CaPbGa2O5 (Cm)
functional: PBEsol
ΔE_f: -1.95 eV per atom